We ran SevenNet-0 (machine-learned potential) on phenacite-type trigermanium tetranitride (+2.4% (0001) biaxial strain, out-of-plane dimension fixed) and found that its strain energy is 16.49 meV/atom and its mean in-plane stress σ$_∥$ (positive = tensile) is 8.286 GPa.

We ran LDA on GeInSb3S7 [P3m1] (on the lattice of GeBiSb3S7) and found that its harmonic average of the effective mass of holes over crystal directions is 1.475 m0.